Computed values

1. OH-covered monoclinic HfO2(-111) (2.3 terminal OH nm⁻², 2.3 bridging OH nm⁻²), band of the O-H stretch of hydrogen-bonded OH bonded to two Hf (one mode per cell) at the reacting site before the step O-H* + Ru(EtCp)(dmpd) → O-Ru(EtCp)* + Hdmpd (dmpd = 2,4-dimethylpentadienyl), lateral cell size 1.3 nm²: DFT (PBEsol) (remark: such values missed their lab check in r2SCAN+rVV10) harmonic wavenumber 2688 cm^-1
2. a-SiO2 surface at a coverage of 4.1 OH/nm², band of the symmetric C-H stretch of CH3 bonded to Si (2 modes per cell) at the reacting site after the step O-H* + SiMe3(OEt) → O-SiMe2(OEt)* + CH4, lateral cell size 1.5 nm²: DFT (PBEsol) (remark: one small patch, and a learned potential made the glass; the product may have lower forms) average length of the stretching bonds 1.103 Å